Calculated properties

GLLB-SC gives a sheet of BiSb3Se6 (remark: doubtful) a directionally averaged hole effective mass (harmonic mean) of 1.111 m_0. DFT-PBEsol gives rhombohedral SnGe5N8 (No. 166) (remark: doubtful) a directionally averaged hole effective mass (harmonic mean) of 0.809 m_0. DFT (r2SCAN) predicts that trigonal HgZn3S4 (No. 156) (+3.38% shear deformation between [1-100] and [11-20]) has a directionally averaged hole effective mass (harmonic mean) of 0.593 m_0, a strain energy of 2.005 meV atom⁻¹ and a σ_shear of 0.897 GPa. DFT (LDA) gives Mg2ZnO3 (P-3m1) (+0.8% uniaxial strain along [1-100]) (remark: doubtful) a directionally averaged hole effective mass (harmonic mean) of 1.197 m_0. PBE+D3 predicts that beta-NaS (remark: doubtful) has a directionally averaged hole effective mass (harmonic mean) of 0.956 m_0. DFT-PBE gives monoclinic GeO2 (No. 15) (remark: doubtful) a directionally averaged hole effective mass (harmonic mean) of 6.432 m_0. PBE+D3(BJ) gives α-MgCl2 a directionally averaged hole effective mass (harmonic mean) of 1.284 m_0. PW91 gives monoclinic LiBO2 (No. 14) (under 4 GPa pressure) (remark: doubtful) a directionally averaged hole effective mass (harmonic mean) of 2.063 m_0. r2SCAN+D3(BJ)-ATM gives tetragonal TiSiO4 (No. 113) a directionally averaged hole effective mass (harmonic mean) of 1.827 m_0, a GH of 158.6 GPa, a Young's modulus (Voigt–Reuss–Hill average) of 398.0 GPa, a single-crystal elastic constant C11 of 363.1 GPa and a single-crystal elastic constant C12 of 204.4 GPa. GLLB-SC gives trigonal TiO2 (No. 152) (at the lattice parameters of SnO2) (remark: doubtful) a directionally averaged hole effective mass (harmonic mean) of 2.797 m_0. When unstrained TiO2 (anatase, I41/amd) is measured, the hole mass is 0.8 m_e. DFT-PBEsol gives orthorhombic CaTiO3 (Pnma) (+2% biaxial strain in the (001) plane) a directionally averaged hole effective mass (harmonic mean) of 1.896 m_0, a strain energy of 8.974 meV atom⁻¹ and a mean in-plane stress σ∥ (positive = tensile) of 6.434 GPa. DFT-PBEsol predicts that rhombohedral SrAl2TiO6 (No. 155) (under 3 GPa pressure) has a directionally averaged hole effective mass (harmonic mean) of 1.327 m_0. DFT-PBEsol predicts that cubic Na3LiCl4 (No. 215) (remark: doubtful) has a directionally averaged hole effective mass (harmonic mean) of 2.234 m_0. DFT-PBE predicts that Sc4In3N7 (R3m) has a directionally averaged hole effective mass (harmonic mean) of 0.430 m_0 and a relative energy vs. the R-3m ordering with 14% heteroatomic pairs of 8.301 meV atom⁻¹. GFN1-xTB (tight binding) predicts that monoclinic W2Mo2SSe7 (No. 6) (+1.5% equibiaxial strain in (001)) (remark: doubtful: it relaxed to a cell whose proportions differ from the given one's by over 8%) has a directionally averaged hole effective mass (harmonic mean) of 0.609 m_0, a strain energy of 4.750 meV atom⁻¹ and a mean in-plane stress σ∥ (positive = tensile) of 2.584 GPa. DFT-PBEsol gives K2NaAlF6 (Fm-3m) (-1% biaxial strain in the (111) plane) (remark: doubtful) a directionally averaged hole effective mass (harmonic mean) of 3.623 m_0.